Task: estimate the r2SCAN+rVV10 result for Ba6As2PTe [P21/c, monoclinic].
Answer: states at the Fermi level per eV per atom of its element (Ba 5d) 0.35, states at the Fermi level per eV per atom of its element (As 4s) 0.009, states at the Fermi level per eV per atom of its element (As 4p) 0.070, states at the Fermi level per eV per atom of its element (P 3p) 0.094, states at the Fermi level per eV per atom of its element (Te 5s) 0.011 and states at the Fermi level per eV per atom of its element (Te 5p) 0.062

Task: estimate the r2SCAN+U result for LaCr(AsO4)2 [P-3m1, trigonal].
Answer: electrons per atom (filled shells, La 5d) 1.0, band centre from the valence band top (filled shells, La 5d) -3.02 eV, electrons per atom (filled shells, La 4f) 0.2, band centre from the valence band top (filled shells, La 4f) -2.14 eV, electrons per atom (filled shells, Cr 3d) 4.0 and band centre from the valence band top (filled shells, Cr 3d) -2.10 eV